At the the study of a defect (r2SCAN, against HSE06's band edges, with one trapped carrier's self-interaction removed) level, strontium incorporated on the yttrium sublattice in CaY2O4 (Fd-3m, #227) shows a defect formation energy at mid-gap under the most favorable growth conditions of 0.15 eV. At the a hydrogen-like model (on r2SCAN's band mass) level, antimony incorporated on the tin sublattice in ordered ZnSn0.5Ge0.5N2 (Pmn21, #31) (remark: a hydrogen-like estimate) shows a donor ionisation energy EC − ED calculated with HSE06 of 0.02 eV and a HSE06-calculated depth ΔE of the deepest defect level from the closer of Ec and Ev of 0.02 eV. According to r2SCAN+rVV10, La3Mg3Ru2 (P4/mmm, #123) has a density ρ of 5.82 g cm⁻³, a ΔE vs. competing phases of 107 meV/atom, a cohesive energy (E_coh) of 4.05 eV/atom and an electronic DOS g(EF) of 0.48 per eV per atom. At the r2SCAN meta-GGA level, Ca7Ge6 (Pnma, #62) shows an E_form of -0.73 eV/atom. At the r2SCAN meta-GGA level, the (100) surface of MgBeSn2P4 (I-4) shows an E_surf of 0.94 J m⁻². According to the study of adsorption in HSE06 (starting from r2SCAN's structures), the (120) facet of Th2Ni5Rh5 (Pmmm, #47) has an E_ads(O) from HSE06 of -0.57 eV, an E_ads(N) from HSE06 of -0.84 eV and a HSE06 adsorption energy of N relative to that of O of -0.262 eV. According to r2SCAN meta-GGA, the (110) facet of Th5Si4 (P41212, #92) has an E_surf of 1.32 J m⁻². At the HSE06 hybrid DFT level, ordered Mg0.5Cd0.5SiP2 (I-4, #82) shows a theoretical direct band gap of 2.11 eV and a theoretical band gap including spin-orbit coupling of 2.10 eV. At the HSE06 hybrid DFT level, LiMgBN2 (I-4m2, #119) shows a theoretical band gap of 3.82 eV. According to DFT (PBEsol), the (110) facet of Heusler Ni2NbGa (Fm-3m, #225) (treated as non-magnetic) has a work function of 4.40 eV. At the r2SCAN meta-GGA level, Hf5OsSb2 (I4/mcm, #140) shows a shear modulus of 58 GPa and an E-modulus of 151 GPa. At the r2SCAN+rVV10 level, Cu2HgSiSe4 (I-42m) shows a contribution of {001} to the surface area of the equilibrium crystal shape (ECS) of 17.7 %. At the HSE06 hybrid DFT level, CBrF3 (Cmc21) shows a theoretical direct band gap of 6.36 eV. According to HSE06 hybrid DFT, rhombohedral LaOF has a theoretical band gap of 5.86 eV. According to r2SCAN, for its lowest face, Y4N3 (R-3m, #166) has a surface formation energy per unit area of 1.10 J m⁻² and a Φ of 2.35 eV. At the r2SCAN+rVV10 level, ordered ZnGeSb0.5P1.5 (C2, #5) shows an atomic volume of 21.6 Å³/atom.